DFT results

Task: estimate the r2SCAN meta-GGA result for Pb3Si3N8 (space group C2).
Answer: density of electronic states g(E) within roughly 0.4 eV on either side of the Fermi level 0.027 states/eV per atom

Task: estimate the DFT (PBEsol) result for Sb_Te in ordered MgSe₀.₅Te₀.₅ (space group Pmn2₁) (1 in 8).
Answer: net spin magnetization integrated over the cell 0.998 μB and largest on-site spin moment 0.235 μB

Task: estimate the HSE06@PBE result for a (101̄0) slab of 4H-ZnSe (space group P6₃mc) (10.3 Å film).
Answer: calculated direct band gap 2.414 eV
Experiment gives bulk ZnSe (F-43m) a band gap of 2.67 eV (300 K, direct).

Task: estimate the DFT (PBE) result for a (010) slab of Pd₄Ni₂Si₃ (space group Amm2) (5.3 Å film).
Answer: work function Φ 4.58 eV

Task: estimate the revPBE result for a (111) slab of K (space group Im3̄m) (12.1 Å film).
Answer: density of electronic states g(E) within roughly 0.2 eV on either side of the Fermi level 0.615 states/eV per atom

Task: estimate the r2SCAN meta-GGA result for Cs₂PdBr₄ (space group P4/mmm).
Answer: formation enthalpy -1.50 eV per atom

Task: estimate the DFT-LDA result for Li₆MnCl₈ (space group Fm3̄m).
Answer: mean atomic volume 16.7 Å³ per atom

Task: estimate the r2SCAN meta-GGA result for a (112̄0) slab of ZrTiNbN₃ (space group P3m1) (4.6 Å film) (remark: doubtful: it includes the strain energy of another functional's geometry).
Answer: surface energy γ 2.70 J/m2

Task: estimate the DFT (PBEsol) result for a (100) slab of CoNiSi₄ (space group P4/nmm) (3.8 Å film).
Answer: surface energy γ 1.73 J/m2

Task: estimate the DFT (PBE) result for a (100) slab of B31 NiSi (7.8 Å film).
Answer: work function Φ 4.84 eV
In experiments on NiSi (Pnma), the work function is 4.82 eV.

Q: What does DFT (PBEsol) give for a (110) slab of PtPdSi (space group F4̄3m) (6.1 Å film)?
A: The density of electronic states g(E) within roughly 0.2 eV on either side of the Fermi level is 0.233 states/eV per atom.

Q: What does r2SCAN+rVV10 give for ordered InSb₀.₅P₀.₅ (space group P3m1)?
A: The mean atomic volume is 29.9 Å³ per atom.

Q: What does PBE+D3(BJ) give for neutral V_As (next to 3 Ga and 1 In) in InGa₃As₂Sb₂ (space group Pm) (32-atom cell, from the pure elements) (remark: doubtful: it includes the strain energy of another functional's geometry)?
A: The defect formation energy is 1.83 eV.

Task: estimate the DFT-LDA result for a (110) slab of NiCuAl₂ (space group P4/mmm) (8.3 Å film).
Answer: work function Φ 4.76 eV

Q: What does SevenNet-l3i5 (machine-learned potential) give for neutral V_S (next to 3 Mo) in WMoS₂Te₂ (space group P3m1) (24-atom cell, from the pure elements) (remark: doubtful: it includes the strain energy of another functional's geometry)?
A: The defect formation energy is 2.92 eV.

Q: What does rev-vdW-DF2 give for Ga_Pt in Pt₃TeSe₅ (space group P31m) (1 in 9)?
A: The cell parameter a is 6.620 Å, the cell length c is 5.129 Å, the mean dopant-site bond length (CN = 6) is 2.617 Å and the ΔV_atom/V_atom is 1.106 %.